Computed values

* dissociation of adsorbed Mo(NH)(PF$_3$)$_3$ into adsorbed MoN(PF$_3$)$_3$ and H on Mo/N-terminated β-Mo$_2$N(001): rev-vdW-DF2 (remark: this method missed its lab check) activation barrier from the adsorbed reactant 1.22 eV
* bare W(110) surface, reaction Mo(PhEt)2 → C16H19Mo* + H* (by C-H scission; Mo(PhEt)2 = bis(ethylbenzene)molybdenum) at a full inhibitor layer of butanethiol (bound by BuSH → C4H9* + S* + ½ H2; 2.7 per nm²), less one molecule per cell,, A = 1.48 nm², P = 10 Pa: transition-state theory on optB88-vdW//r2SCAN+rVV10 (remark: not checked against measurements; a structure isn't fully relaxed; with estimated vibrations) log10 of the reaction probability per collision (250 °C) 0.0
* hydroxylated m-HfO$_2$($\bar{1}$11) surface (OH coverage: 2.3 nm⁻² terminal, 2.3 nm⁻² bridging), gain peak (mostly the umbrella of CH3 bonded to Si) in the infrared difference spectrum (after less before, reacting groups only, field normal to the surface, 20 cm-1 line width) of the step O-H* + SiMe3(NMe2) → O-SiMe3* + HNMe2, in-plane cell area of 1.3 nm²: r2SCAN+rVV10 (remark: not checked against measurements; the product may have lower forms) infrared intensity gained (per cell, as that of one line of the same height) 12 km/mol
* phosphorus substituted on the Cu sublattice at the symmetric (112)[1$\bar{1}$0] tilt grain boundary in θ-CuAl$_2$, GB solute coverage = 1.21 atoms nm⁻²: r²SCAN (remark: may include another fault beside the boundary; a lower structure may exist) shortest P-Al distance 2.37 Å, shortest P-Cu distance 2.40 Å, Bader charge of the P solute -2.22 e, expansion normal to the boundary, relative to the clean one 0.07 Å